Calculated properties

orthorhombic Er2FeGe4(1 0 0) (No. 38)
functional: r2SCAN+rVV10
surface energy: 1.27 J/m2

orthorhombic YMg4Pd(2 1 0) (No. 51)
functional: r2SCAN meta-GGA
surface energy: 1.06 J/m2

tetragonal Ag3GeTe4(1 0 0) (No. 121)
functional: r2SCAN+rVV10
remark: perhaps lowered by a distortion
surface energy: 0.37 J/m2

ScZn12 (I4/mmm), (101) surface
functional: r2SCAN meta-GGA
surface energy: 1.06 J/m2

trigonal Rb3NaCr2O8(01-11) (No. 164), no spin
functional: r2SCAN meta-GGA
surface energy: 0.32 J/m2

tetragonal HfGeTe(0 0 1) (No. 129)
functional: r2SCAN+rVV10
surface energy: 0.30 J/m2

Rb5AsS4Br2 (Amm2), (011) surface
functional: r2SCAN+rVV10
surface energy: 0.22 J/m2

MnCo2Ga4 (P4/mmm), (101) surface
functional: r2SCAN meta-GGA
surface energy: 1.50 J/m2

orthorhombic Ba2PdSn6(1 0 4) (No. 38)
functional: r2SCAN meta-GGA
surface energy: 0.55 J/m2

monoclinic Hg3TeSe2(2 2 -1) (No. 9)
functional: r2SCAN+rVV10
surface energy: 0.33 J/m2

orthorhombic Pd2Ga(2 1 0) (No. 62)
functional: r2SCAN meta-GGA
surface energy: 1.38 J/m2

cubic ScNi4Sn(3 3 1) (No. 216), no spin
functional: r2SCAN meta-GGA
surface energy: 1.82 J/m2

monoclinic ZnCr5Se8(5 1 -2) (No. 12)
functional: r2SCAN meta-GGA
surface energy: 0.48 J/m2

rhombohedral Ca3Al2O6(01-12) (No. 161)
functional: r2SCAN meta-GGA
remark: perhaps lowered by a distortion
surface energy: 1.61 J/m2

monoclinic La2MnTiO6(0 1 0) (No. 14)
functional: r2SCAN meta-GGA
surface energy: 1.08 J/m2

orthorhombic Cd3MnTe4(1 2 2) (No. 25)
functional: r2SCAN meta-GGA
surface energy: 0.30 J/m2

hexagonal Hf2TiN(10-11) (No. 194)
functional: r2SCAN meta-GGA
surface energy: 2.06 J/m2

tetragonal In2PbSe(2 1 1) (No. 122)
functional: r2SCAN+rVV10
surface energy: 0.45 J/m2

orthorhombic Ba4Cu3Mn2O4S4(0 2 1) (No. 72)
functional: r2SCAN meta-GGA
surface energy: 0.68 J/m2

beta-SnS(1 1 1)
functional: r2SCAN+rVV10
surface energy: 0.33 J/m2

hexagonal Dy2Sc(10-10) (No. 194)
functional: r2SCAN+rVV10
surface energy: 1.26 J/m2

orthorhombic La3Al2(1 0 3) (No. 44)
functional: r2SCAN meta-GGA
surface energy: 0.96 J/m2

triclinic La7Ta3W4O30(0 1 0) (No. 2)
functional: r2SCAN meta-GGA
surface energy: 0.53 J/m2

cubic Na3LaO3(2 1 0) (No. 221)
functional: r2SCAN meta-GGA
surface energy: 0.81 J/m2